Simulation summary

gamma′-Co$_{4}$N, under biaxial strain of +1.5% in the (001) plane by SevenNet-l3i5 (machine-learned potential) → E$_{strained}$ − E$_{unstrained}$ 3.168 meV per atom, mean in-plane normal stress in the tension-positive convention 3.353 GPa
zirconium tantalum niobium germanide (Zr$_{2}$TaNbGe$_{2}$) [Immm, no. 71], +2.4% (001) biaxial strain, out-of-plane dimension fixed by DFT (PBEsol) → E$_{strained}$ − E$_{unstrained}$ 23.18 meV per atom, mean in-plane normal stress in the tension-positive convention 8.110 GPa